Calculated properties

## Ni2MnGe in Cmcm
r2SCAN results
total magnetic moment per atom: 1.08 μB/atom

## β-potassium tetrafluoroargentate(II)
r2SCAN results
total magnetic moment per atom: 0.14 μB/atom

## Na3OsO4(OH)2 in P21/m
r2SCAN results
total magnetic moment per atom: 0.00 μB/atom

## LaSc4Mg5 in P4/mmm
r2SCAN results
total magnetic moment per atom: 0.00 μB/atom

## LiGd2MoO6 in C2/m
r2SCAN+U results
total magnetic moment per atom: 0.00 μB/atom

## Rb2CuPuBr6 in C2/m
r2SCAN+rVV10 results
total magnetic moment per atom: 0.00 μB/atom

## MgV6P4 in P-6m2
r2SCAN results
total magnetic moment per atom: 0.15 μB/atom

## Sc8C3As2 in C2/m
r2SCAN results
total magnetic moment per atom: 0.17 μB/atom